First-principles data

compound  space group  system  functional  magnetic moment of Mn [μB]
Ru  P63/mmc  solute Mn on the (0001) surface, unreconstructed, with the B step (close-packed, with a triangular microfacet), on the vicinal (01-19) surface with terraces 10.5 Å wide on average, between A and B steps in turn, one Mn per 8.1 Å of step, with Mn attached to the step as an adatom  RPBE on rescaled PBEsol geometries  3.7